Computed values

formula; symmetry; case; functional; result
Cu2AlGaO4; Imm2; +0.5% biaxial strain in the (001) plane; DFT-r2SCAN; "strain energy per atom 0.644 meV atom⁻¹; direction-averaged in-plane stress σ_ip (positive for tension) 2.232 GPa"
PbSiC2; P3m1; -3% biaxial strain in the (0001) plane, other dimensions held; PET-OMat-S (machine-learned potential); "strain energy per atom 28.10 meV atom⁻¹; direction-averaged in-plane stress σ_ip (positive for tension) -10.85 GPa"
α-quartz GeO2; -; +2.4% biaxial strain in the (0001) plane, other dimensions held; DFT-PBE; "strain energy per atom 3.195 meV atom⁻¹; direction-averaged in-plane stress σ_ip (positive for tension) 1.766 GPa"
ordered W3Ga0.5Al0.5; Pm-3; +2.4% uniaxial strain along [110], other dimensions held; PET-MAD-S 1.6 (machine-learned potential); "strain energy per atom 10.05 meV atom⁻¹; uniaxial stress (tension positive) 8.612 GPa"
La2AlNiO6; P4/mmm; +0.5% biaxial strain in the (001) plane; DFT-PBEsol; "strain energy per atom 0.611 meV atom⁻¹; direction-averaged in-plane stress σ_ip (positive for tension) 2.095 GPa"
ordered In0.25Ga0.75Te; P3m1; +2% uniaxial strain along [1-100]; MACE-MPA-0+D3(BJ) (machine-learned potential); "strain energy per atom 2.021 meV atom⁻¹; uniaxial stress (tension positive) 1.055 GPa"
β-Sn3N4; -; +2% biaxial strain in the (11-20) plane; PET-OMat-S+D3(BJ) (machine-learned potential); "strain energy per atom 5.145 meV atom⁻¹; direction-averaged in-plane stress σ_ip (positive for tension) 1.682 GPa"
ordered Hf0.25Zr0.75O2; P-4m2; -1.5% biaxial strain in the (001) plane; DFT-PBE; "strain energy per atom 9.230 meV atom⁻¹; direction-averaged in-plane stress σ_ip (positive for tension) -8.407 GPa"
Al4P3As; Pm; -1.5% biaxial strain in the (100) plane; GFN1-xTB (tight binding); "strain energy per atom 4.034 meV atom⁻¹; direction-averaged in-plane stress σ_ip (positive for tension) -2.054 GPa"
beta-BiI; C2/m; +1.5% uniaxial strain along [100]; PET-OMat-S+D3(BJ) (machine-learned potential); "strain energy per atom 0.368 meV atom⁻¹; uniaxial stress (tension positive) 0.192 GPa"
HfTiS4; P-3m1; +2% biaxial strain in the (0001) plane; r2SCAN+D3(BJ); "strain energy per atom 8.522 meV atom⁻¹; direction-averaged in-plane stress σ_ip (positive for tension) 3.359 GPa"
MgCaO2; R-3m; -2% biaxial strain in the (11-20) plane; CHGNet 0.3.0 (machine-learned potential); "strain energy per atom 6.431 meV atom⁻¹; direction-averaged in-plane stress σ_ip (positive for tension) -4.457 GPa"